Calculated properties

Formula	Space group	System	lab value	Functional	Remark	Result
BiScSTe$_{2}$	-	2D sheet	-	LAK	doubtful	electron affinity (EA) 4.9 eV
graphite (carbon)	No. 194	2D sheet, layer count 1	-	rVV10	-	cleavage energy E$_{cl}$ 0.4 J/m^2
NbMoS$_{4}$	No. 8	-	-	DFT-LDA	doubtful	average DOS within approximately ±0.4 eV of the Fermi level 0.439 states/eV per atom
rutile vanadium dioxide	No. 136	-	-	DFT (PBE)	-	average DOS within approximately ±0.2 eV of the Fermi level 0.513 states/eV per atom; spin polarization P close to the Fermi level 96.54 %; highest spin magnetic moment among all atomic sites 0.839 μB
orthorhombic perovskite scandium aluminate	-	(001) face, film thickness 5.0 Å	-	DFT (PBE)	-	specific surface energy 1.5 J/m^2
zinc-blende gallium(III) phosphide	-	-	band gap 2.25 eV (p-type)	DFT (PBE)	-	theoretical band gap 1.6 eV
α-quartz germanium oxide	No. 152	germanium-site boron (BGe), 1-in-9 replacement	-	PET-OMat-S+D3(BJ) (machine-learned potential)	-	ΔE$_{sub}$ 0.5 eV
PtNiSi$_{2}$	No. 26	(010) face, film thickness 5.7 Å	-	DFT (r2SCAN)	-	E$_{vac}$ − E$_{F}$ 4.8 eV
MgCdHg$_{2}$Te$_{4}$	No. 25	-	-	DFT (PBEsol)	-	volume 34 Å3/atom
ZnCdTe2	P-4m2	-	-	MS2	doubtful: it includes the strain energy of another functional's geometry	energy of mixing ΔE$_{mix}$ (reference states: CdTe and ZnTe, both in space group F$\bar{4}$3m) 14.39 meV atom⁻¹
TiMoTe$_{4}$	No. 187	-	-	rVV10	-	a-axis length 3.693 angstrom; c-axis length 13.94 angstrom
Sn$_{2}$S$_{3}$Se	No. 8	-	-	PBE+D3	doubtful	directionally averaged hole effective mass (harmonic mean) 0.594 m₀